Calculated properties

DFT-HSE06 run on AlB3N4 in P3m1, (11-20) surface, 4.1 Å film finished: computed smallest valence-to-conduction band gap at the same k-point = 2.982 eV
DFT-r2SCAN run on (110) BSbO4 surface in I4_1/amd, no. 141, 8.9-Å-thick slab finished: mean nearest-neighbour distance = 1.586 Å, height difference between the highest and lowest nuclei in the film = 8.522 Å, smallest interatomic separation = 1.471 Å
PBE+D3(BJ) run on HfSeTe in P3m1, no. 156, free-standing 2D crystal, layer number N = 1 finished: mean nearest-neighbour distance = 2.741 Å, geometric thickness (center to center of the outermost atoms) = 3.364 Å, length of lattice vector a = 3.823 Å
DFT-PBEsol run on Sr2Mg3InAg2 in I4mm, no. 107 finished: density of states within about 0.4 eV of the Fermi energy = 0.547 states/eV per atom
DFT (LDA) run on brookite TiO2 in Pbca, (010) surface, 9.2 Å film (remark: doubtful: it includes the strain energy of another functional's geometry) finished: surface energy γ = 1.2 J m⁻²; vs observed: TiO2 (brookite, Pbca): mean surface energy 1 J/m² (calorimetry)
DFT-PBE run on ScIn3O6 in R3, no. 146, Cd(In) (site 3 of 3), 1/12 substitution (remark: doubtful: it includes the strain energy of another functional's geometry) finished: ΔE_sub = 2.5 eV
r2SCAN+rVV10 run on 2H-tungsten disulfide in P6_3/mmc, no. 194, Cr(W), 1/8 substitution (remark: doubtful) finished: ΔE_sub = 0.9 eV
PBE+D3(BJ) run on BiSbSe2I2 in P21/m, sheet, 1 layer finished: cleavage energy = 0.4 J m⁻²
DFT-HSE06 run on (100) BaCdPF surface in P4/nmm, no. 129, 10.9-Å-thick slab finished: computed smallest valence-to-conduction band gap at the same k-point = 1.763 eV
PW91 run on CaRh2O4 in Fd-3m, no. 227, F(O), 6.25% F-doped finished: total spin moment per cell = 0.988 μ_B, largest atomic spin magnetic moment = 0.307 μ_B
r2SCAN+rVV10 run on PbSi5C6 in Pm, neutral Si vacancy (site 3 of 5), 24-atom cell, from the pure elements (remark: doubtful: it includes the strain energy of another functional's geometry) finished: formation enthalpy = 6.5 eV
DFT-PBEsol run on (11-20) TaHgS2 surface in R-3m, no. 166, 8.3-Å-thick slab finished: computed energy gap = 0.0 eV
DFT-PBEsol run on (11-20) CuPt-ordered In2SbAs surface in R3m, no. 160, 4.4-Å-thick slab finished: surface energy γ = 0.4 J m⁻²
DFT (LDA) run on (001) rock-salt cesium chloride surface in Fm-3m, no. 225, 3.5-Å-thick slab finished: computed smallest valence-to-conduction band gap at the same k-point = 4.320 eV; vs observed: bulk CsCl (CsCl type, Pm-3m): band gap 8.3 eV (mostly low-temperature values)
MACE-MPA-0 (machine-learned potential) run on InBAlAs3 in Imm2, no. 44, Al(In)^0, vs. pure elements, 30 atoms/cell finished: formation enthalpy = -0.7 eV
SevenNet-0 (machine-learned potential) run on MgZn2S2Se in P3m1, no. 156, Se(i)^0, vs. pure elements, 24 atoms/cell finished: formation enthalpy = 2.1 eV
DFT-PBEsol run on fcc magnesium finished: density of states within about 0.2 eV of the Fermi energy = 0.481 states/eV per atom, average band velocity magnitude at EF = 10.87 10⁵ m/s
DFT (LDA) run on GaB₅P₃As₃ in P3m1, #156, substitutional zinc impurity at the boron site (site 3 of 5), 1 in every 15 substituted (remark: doubtful: it includes the strain energy of another functional's geometry) finished: ΔE_sub = 0.6 eV
DFT-PBEsol run on ScGaIn2O6 in R3, no. 146 finished: V/N = 12 Å3/atom
DFT-PBE run on AlGaMgO4 in R3m, (11-20) surface, 6.3 Å film finished: surface energy γ = 0.7 J m⁻²
DFT-PBE run on Ga5AlN3P3 in P3m1, neutral Ga vacancy (site 5 of 5), 48-atom cell (remark: doubtful: the moment doesn't fit the electron count, so bands are partly filled on this k-mesh) finished: total spin moment per cell = 1.16 μ_B, largest atomic spin magnetic moment = 0.156 μ_B
AM05 run on L11 PtCu in R-3m, (10-10) surface, 6.3 Å film finished: density of states within about 0.2 eV of the Fermi energy = 0.848 states/eV per atom
SevenNet-0 (machine-learned potential) run on MgZnF4 in Cmmm, no. 65 finished: B0 = 93 GPa
PET-OMat-S+D3(BJ) (machine-learned potential) run on Si6ON7 in Pm, no. 6, intermediate pair finished: pair association energy (negative favors association) = 1.407 eV